Simulation summary

* Hf2Ni2Rh4B (space group I4/mmm): r2SCAN reflectance (λ = 450 nm) 56 %, reflectance (λ = 550 nm) 53 %, reflectance (λ = 633 nm) 54 %, reflectance (λ = 650 nm) 54 %
* nickel monoaluminide (NiAl) (space group P213): r2SCAN reflectance (λ = 450 nm) 55 %, reflectance (λ = 550 nm) 45 %, reflectance (λ = 633 nm) 42 %, reflectance (λ = 650 nm) 43 %
* TiNb2Si2 (space group P4/mbm): r2SCAN reflectance (λ = 450 nm) 46 %, reflectance (λ = 550 nm) 49 %, reflectance (λ = 633 nm) 56 %, reflectance (λ = 650 nm) 57 %
* LaZn3Al (space group Cmme): r2SCAN reflectance (λ = 450 nm) 57 %, reflectance (λ = 550 nm) 53 %, reflectance (λ = 633 nm) 54 %, reflectance (λ = 650 nm) 54 %
* AgNiF2 (space group R-3m): r²SCAN+U+rVV10 reflectance (λ = 450 nm) 8 %, reflectance (λ = 550 nm) 61 %, reflectance (λ = 633 nm) 64 %, reflectance (λ = 650 nm) 64 %
* scandium bismuthide (ScBi) (space group P63/mmc): r²SCAN+rVV10 reflectance (λ = 450 nm) 46 %, reflectance (λ = 550 nm) 45 %, reflectance (λ = 633 nm) 45 %, reflectance (λ = 650 nm) 45 %
* CaIrZn4 (space group Pmma): r2SCAN reflectance (λ = 450 nm) 48 %, reflectance (λ = 550 nm) 64 %, reflectance (λ = 633 nm) 65 %, reflectance (λ = 650 nm) 66 %
* CaSc2Au2 (space group P4/mbm): r2SCAN reflectance (λ = 450 nm) 41 %, reflectance (λ = 550 nm) 56 %, reflectance (λ = 633 nm) 62 %, reflectance (λ = 650 nm) 63 %
* Co5AuS8 (space group F-43m): r2SCAN reflectance (λ = 450 nm) 41 %, reflectance (λ = 550 nm) 43 %, reflectance (λ = 633 nm) 44 %, reflectance (λ = 650 nm) 43 %
* BaMg5Ag2 (space group Immm): r2SCAN reflectance (λ = 450 nm) 69 %, reflectance (λ = 550 nm) 73 %, reflectance (λ = 633 nm) 75 %, reflectance (λ = 650 nm) 75 %
* Ca2AgAl4Si3 (space group P-4m2): r2SCAN reflectance (λ = 450 nm) 58 %, reflectance (λ = 550 nm) 52 %, reflectance (λ = 633 nm) 56 %, reflectance (λ = 650 nm) 57 %
* La3In4Ge (space group I4/mcm): r2SCAN reflectance (λ = 450 nm) 52 %, reflectance (λ = 550 nm) 51 %, reflectance (λ = 633 nm) 50 %, reflectance (λ = 650 nm) 50 %